Simulation summary

compound; symmetry; case; theory; remark; result
pristine (0001) facet of β-phase Si3N4; -; "surface N atom (bonded to 2 Si, and to W of the adsorbate; 0.3 Å below the adsorbate-free surface's top heavy atom; one of 2 alike) beside the adsorbed product of the step WF5* → WF4* + F* (earlier: WF6 dissociates at its bond to F), adsorbed at a surface density of 0.67 × 10¹⁴ per cm²"; r2SCAN ΔSCF on r2SCAN+rVV10 geometries; "its lab check passed, but had no case like this; the surface is metastable, as it has a lower form; the product may have lower forms; less sure, as electrons probably drifted into a level that the hole pulls down"; "E_B(N 1s) (adsorbate-free surface E_vac = 0, calibrated to one experimental line) 403.24 eV; nitrogen 1s core-electron binding energy shift (ΔCEBE) from the same level in the substrate 0.60 eV; final-state (screening) contribution to the N 1s binding energy shift from the substrate line -0.47 eV"
bare Ta(110); -; "Cl atom (in Cl4Ta; bonded to Ta, and to 2 Ta of the surface; one of 2 alike) of the adsorbed product of the step TaCl5 → TaCl4* + Cl*, coverage 0.81 per nm²"; RPBE ΔSCF on r2SCAN+rVV10 geometries; "not checked against measurements; the product may have lower forms"; ΔE_B(Cl 2p3/2) + Φ(adsorbate-free surface), relative to the average over 5 Cl bonded to Ta in gaseous TaCl5 -1.49 eV
rhombohedral LaAlO3; R-3c; vacancy of La, net spin 2 μB at charge -1 and 1 μB at charge -2; DD-r2SCAN; "from an extrapolated curve; such barriers missed their lab check, and real ones can be far lower"; "classical hole capture barrier at charge -2 from the configuration coordinate diagram 0.00 eV; activation barrier for capture of a hole at charge -2, Marcus model 0.00 eV"
first transition state in the aqueous oxidation of the Si-Si bond of Si(NH2)3-SiH3 (a cluster model of silicon-rich nitride) by peracetic acid; -; "3 further explicit waters, etchant at 1 mol/L, multistep oxidation; at this point: Si-O forms"; ωB97M-V/SMD//B3LYP-D4; -; "Wiberg bond order (WBO) of the silicon–silicon bond to the leaving group 0.93; net atomic charge of the silicon centre from intrinsic atomic orbitals 1.34 e; leaving Si atom charge (IAO) 0.34 e; bond order (Wiberg) of the nascent Si–O bond 0.19"
HfF4(-111); -; reaction Hf* + 4 F* + CH4(g) → Hf vacancy + HfF3(CH3)(g) + HF(g) at a top Hf atom (originally bonded to 6 F), 1.78 nm² cell; RPBE//r2SCAN+rVV10; r2SCAN+rVV10 missed its lab check on which materials etch; overall ΔE per removed atom 3.36 eV
the aqueous oxidation of the Ge-Si bond of Ge(OH)F2-SiH3 (a cluster model of SiGe) by H2O2; -; 3 further explicit waters, etchant at 1 mol/L, an alternative to the lowest path found, multistep oxidation; PBE0-D3(BJ)/SMD//B3LYP-D4; "this method missed its lab check; rough, as a constrained structure stands in for a saddle; ωB97M-V's barriers for Ge and SiGe are far above those from measured etch rates"; free energy of activation ΔG_act (25 °C, max. rise from reactants or any prior minimum) 66.3 kJ/mol
step Rh(acac)3* → Rh(CH3C(O)CHC(CH2)O)(acac)2* + H* on the (211) face of rhodium precovered by 1.1 acetylacetonate adsorbates per nm²; -; 1.78 nm² cell, acac: acetylacetonate; RPBE//rev-vdW-DF2; the barrier may be too high, as the path starts above the reactants' lowest state; transition-state destabilisation relative to the clean surface, both energies referenced to the gas (positive = less stable) 1.44 eV
SiH2(NEt2)2 adsorbed on bare InP(110); -; coverage 0.51 × 10¹⁴ cm⁻², molecular state; rev-vdW-DF2//r2SCAN+rVV10; the same calculation in r2SCAN+rVV10 missed its lab check; adsorption energy, defined as E(adsorbate/surface) − E(surface) − E(free adsorbate) -1.02 eV
zinc-blende ZnSe; F-43m; Ti on Zn's site, in its lowest form at each charge; HSE; not checked against measurements; "relaxation volume for q = +1, E_F at the VBM 9.2 Å³; relaxation volume in charge state +1 with the Fermi level at the conduction band minimum 20.8 Å³; lower bound over defect orientations of the formation energy change per unit tensile biaxial strain in the (001) plane, charge +1, Fermi level at VBM -36 meV/%; largest (most positive) strain derivative of the formation energy among defect orientations, (001) biaxial tension, charge state +1, Fermi level at the valence band maximum -19 meV/%; strain derivative of the defect formation energy for uniaxial stress along [110] (tensile strain positive), charge state +1, E_F at the VBM, minimum over defect orientations -18 meV/%; max. dE_f/dε over orientations (uniaxial stress ∥ [110], tensile ε > 0, q = +1, E_F = E_VBM) -9 meV/%"
orthorhombic dimolybdenum carbide; Pbcn, #60; Ga(Mo) center, element-rich limits at μ_i = μ_i(pure element) or where a vacancy formation energy reaches zero, other compounds neglected; r²SCAN; not checked against measurements; "solution energy of Ga under Mo-rich conditions, relative to bulk Ga 1.74 eV; solution energy of Ga under C-rich conditions, relative to bulk Ga 1.48 eV"
2H-WS2; P63/mmc; interstitial Cr; HSE; "a lower state may be missing; less sure for a partly filled d or f shell; a charge may not be stable; this method missed its lab check"; (2+/1+) CTL above the VBM 0.10 eV
c-silicon; -; nearest-neighbor Zn(Si)–Ge(Si) pair, μ_tot(q = 0) = 2 μB, μ_tot(q = -1) = 1 μB; HISS; "the spin is unsure; such values missed their lab check"; "spectral width of the emission at T = 0 K (e⁻ capture, initial q = 0) 0.15 eV; emission bandwidth at 0 K for hole capture by a center of charge -1 0.14 eV"